{"formula": "the gas-phase dissociative ionization e⁻ + Ir(CO)(CNMe) → Ir(CNMe)⁺ + CO + 2 e⁻", "case": "CNMe: methyl isocyanide", "xc": "CCSD(T)//ωB97X-D3(BJ)", "remark": "not checked against measurements", "thermochemical reaction threshold ΔE(0 K) [eV]": 9.64}